First-principles data

HSE06 on r²SCAN geometries run on a-InGaZnO₄ at a low density of 5.53 g/cm³, H atom (neighbours Ga at 1.68 Å (which has 4 O), In at 2.03 Å (5 O); nearest O at 2.43 and 2.51 Å) at an O vacancy holding one H (charge +1; as H on metal; the missing O was bonded to 3 In and 1 Ga; nearest metals Ga at 1.9 Å, In at 2.3 Å, In at 2.4 Å, In at 2.5 Å and In at 3.0 Å) (remark: such values missed their lab check, which had only other elements; a learned potential made the glass) finished: C_Q(²H) = 0.045 MHz, asymmetry parameter η of the electric field gradient tensor = 0.66